{"compound": "ordered Ta₀.₂₅Nb₀.₇₅Sb", "space_group": "C2", "method": "PBEsol", "mean distance from the Sb site to its 6 nearest neighbours [Å]": 2.783}
{"compound": "GST (Ge₂Sb₂Te₅)", "space_group": "Cm", "method": "PBE", "mean distance from the Sb site to its 6 nearest neighbours [Å]": 3.096}
{"compound": "Li₂TaSbO₆", "space_group": "C2/m", "method": "LDA", "mean distance from the Sb site to its 6 nearest neighbours [Å]": 1.996}
{"compound": "TaNbAsSb", "space_group": "Pc", "method": "PBE", "mean distance from the Sb site to its 6 nearest neighbours [Å]": 2.752}
{"compound": "Sr4AlSbO8", "space_group": "C2/m", "method": "PBE", "mean distance from the Sb site to its 6 nearest neighbours [Å]": 1.986}
{"compound": "antimony(V) sulfide (Sb₂S₅)", "space_group": "C2/m", "method": "PBEsol", "mean distance from the Sb site to its 6 nearest neighbours [Å]": 2.719}
{"compound": "Y₄SbO₄Cl", "space_group": "P2/m", "method": "PBE", "mean distance from the Sb site to its 6 nearest neighbours [Å]": 3.056}